Computed values

tetragonal TaCuZn2 (P4mm), mercury atom occupying a zinc lattice site (Hg_Zn) (next to 4 Ta and 8 Zn), 1 of 16 replaced / DFT-HSE06 / near-Fermi-level density of states (DOS, window half-width ≈ 0.4 eV): 0.322 states/eV per atom
monoclinic Ba2LaTi3O9 (P2/m), hafnium atom occupying a titanium lattice site (Hf_Ti) (site 2 of 2), 1 of 6 replaced / DFT-HSE06 / near-Fermi-level density of states (DOS, window half-width ≈ 0.4 eV): 0.204 states/eV per atom
hexagonal BaCaP2 (P-6m2) / GW (G₀W₀@HSE06) / calculated energy band gap: 1.3 eV
monoclinic Cd3SSeTe (Cc), (010) slab, 7.5 Å thick / DFT-HSE06 / average nearest-neighbor distance ⟨dNN⟩: 2.567 Å / film thickness measured between the outermost atomic centers: 6.089 Å / minimum distance between any two atoms: 2.435 Å
face-centered cubic Ni, rhenium on a lattice site (Re_Ni), 1 of 27 replaced / r2SCAN+rVV10 / near-Fermi-level density of states (DOS, window half-width ≈ 0.4 eV): 1.168 states/eV per atom / spin polarization around the Fermi energy: -61.72 % / net μ_spin per cell: 16.54 μB / highest spin moment of any atom: 0.838 μB
monoclinic Mo3RuCN (C2) / DFT-PBEsol / near-Fermi-level density of states (DOS, window half-width ≈ 0.4 eV): 0.643 states/eV per atom
monoclinic WP2, niobium atom occupying a tungsten lattice site (Nb_W), 1 of 12 replaced / r2SCAN+SOC / near-Fermi-level density of states (DOS, window half-width ≈ 0.4 eV): 0.320 states/eV per atom
tetradymite-type Bi2Te2Se (R-3m), Re substituting for Bi, 1 in 14 / r2SCAN0 / net μ_spin per cell: 2 μB
trigonal Pb3SSeTe (P3m1), neutral tellurium monovacancy (V_Te) (site 2 of 2), 36-atom cell, chemical potentials of the pure elements / DFT-PBEsol (remark: doubtful: this method may have relaxed the cell to another structure than the given one) / defect formation enthalpy ΔHf: 2.0 eV
orthorhombic Ti2VSi3 (Amm2) / PET-MAD-S 1.6 (machine-learned potential) / Voigt–Reuss–Hill shear modulus: 90.54 GPa / modulus of elasticity (Hill average): 224.2 GPa / isotropic Poisson ratio (VRH): 0.238 / polycrystalline longitudinal sound velocity: 7.562 km s⁻¹ / transverse acoustic velocity vT in polycrystalline form: 4.433 km s⁻¹ / Debye temperature from elastic constants: 609.0 K
CrRhAs (P31m), Cu substituting for Cr, 1 in 9 / DFT-PBEsol (remark: not the ground state) / energy of substitution: -0.2 eV
hexagonal KLaO2 (P6_3/mmc), neutral potassium monovacancy (V_K), 32-atom cell, chemical potentials of the pure elements / DFT-HSE06 (remark: doubtful: it includes the strain energy of another functional's geometry) / defect formation enthalpy ΔHf: 4.0 eV
rhombohedral Y3Ag3SnSe8 (R-3m), lead atom occupying a silver lattice site (Pb_Ag), 1 of 6 replaced / DFT-HSE06 (remark: doubtful: it includes the strain energy of another functional's geometry) / energy of substitution: -0.6 eV
VPt3S4Se4, iron atom occupying a platinum lattice site (Fe_Pt) (next to 3 S and 3 Se) in a sheet, 1 of 9 replaced / DFT-HSE06 / calculated largest energy gap near the Fermi level: 0.697 eV / calculated E_gap (HOMO-LUMO): 0.697 eV / net μ_spin per cell: 3 μB / highest spin moment of any atom: 1.338 μB
tetragonal WPd12In3 (P4/mmm), neutral indium-on-palladium antisite defect (In_Pd) (site 1 of 5), 32-site supercell / DFT-r2SCAN / average outward relaxation of the first-neighbor shell around the defect: 0.026 Å / largest displacement of a host atom: 0.042 Å
orthorhombic Sr5Pd2Sn (Fmmm) / SG4 / near-Fermi-level density of states (DOS, window half-width ≈ 0.4 eV): 0.565 states/eV per atom
orthorhombic LaRuIn4 (Pmma) / PET-OMat-S (machine-learned potential) (remark: without LO-TO splitting) / ω_max(Γ): 244 cm⁻¹
trigonal NbV2Sn2S10 (P-3m1), bismuth atom occupying a tin lattice site (Bi_Sn), 1 of 6 replaced / r2SCAN+D3(BJ) / near-Fermi-level density of states (DOS, window half-width ≈ 0.4 eV): 0.448 states/eV per atom / spin polarization around the Fermi energy: 61.23 % / highest spin moment of any atom: 1.339 μB
monoclinic SnGe3 (Cm), phosphorus atom occupying a germanium lattice site (P_Ge) (site 4 of 12), 1 of 36 replaced / DFT-r2SCAN / near-Fermi-level density of states (DOS, window half-width ≈ 0.4 eV): 0.106 states/eV per atom
Ta2Pd3 (I4/mmm), (110) surface, 6.0 Å film / DFT-r2SCAN / average nearest-neighbor distance ⟨dNN⟩: 2.700 Å / film thickness measured between the outermost atomic centers: 4.037 Å / minimum distance between any two atoms: 2.663 Å
rhombohedral Ag2Cu3 (R-3m) / DFT-PBEsol / mean atomic volume: 14 Å³/atom
Ta2W2S7Te (P3m1), Nb substituting for W (next to 3 S and 3 Te), 1 in 8 / SOGGA11 (remark: doubtful: it includes the strain energy of another functional's geometry) / energy of substitution: -0.9 eV
tetragonal CsAgCdTe2 (I-4m2) / PET-OMAD-S (machine-learned potential) / Voigt–Reuss–Hill shear modulus: 9.46 GPa / modulus of elasticity (Hill average): 24.85 GPa / C11: 48.44 GPa / C12: 10.04 GPa / C13: 14.48 GPa / C33: 28.94 GPa
Ba2Se3 (I41md) / DFT-r2SCAN / mean atomic volume: 33 Å³/atom